compound  case  theory  remark  result
β-Si3N4(0001) with 6.0 NH2 and 6.0 NH per nm²  etch step (*N)2(*NH)SiF + HF(g) → (*N)2SiF2···*NH2 (HF adding across the Si-N back bond (to *NH)), 1.50 nm² cell  rev-vdW-DF2//r²SCAN+rVV10  r2SCAN+rVV10 missed its lab check on barriers  activation energy E_a, referenced to the adsorbed state 1.38 eV; TS energy relative to separated reactants 0.64 eV; reverse barrier 0.42 eV
a-SiO2 (4.1 OH/nm²)  reaction O-H* + O-Sn(OH)3* → (O)2Sn(OH)2* + H2O (condensation; following O-H* + SnCl4 → O-SnCl3* + HCl and then O-SnCl3* + H2O → O-SnCl2(OH)* + HCl and then O-SnCl2(OH)* + H2O → O-SnCl(OH)2* + HCl and then O-SnCl(OH)2* + H2O → O-Sn(OH)3* + HCl; the grafted Sn is bonded to one O and one OH of the surface), 1.45 nm² cell  rev-vdW-DF2//r²SCAN+rVV10  not checked against measurements; one patch of a glass that a learned potential made  activation energy 0.24 eV; backward activation energy from the adsorbed product complex 0.61 eV; overall barrier E_b (biggest climb from any state to a downstream state, up to and including desorption) 0.78 eV
hydroxylated (-111) facet of monoclinic HfO2 carrying 2.3 terminal OH per nm², 2.3 bridging OH per nm² and 2.3 H2O per nm²  etch step *Hf + *OH + HF(g) + NH3(g) → *Hf-F + H2O(g) + NH3(g) (HF turning OH into H2O, with NH3 as the proton's relay), 1.31 nm² cell  rev-vdW-DF2//r²SCAN+rVV10  not checked against measurements; a higher saddle may lie on the way; the saddle covers only a later part of the step  activation energy E_a, referenced to the adsorbed state 0.11 eV
bare Al(111)  reaction TiCl4 → TiCl3* + Cl* (dissociative adsorption), 1.10 nm² cell  RPBE//r²SCAN+rVV10  r2SCAN+rVV10 missed its lab check on barriers; a structure isn't fully relaxed  E_a (relative to the adsorbed state) 0.15 eV; transition state energy with respect to the isolated reactants 0.24 eV; reverse barrier 0.13 eV; E_a,overall (largest energy increase from any state to a later one) 0.24 eV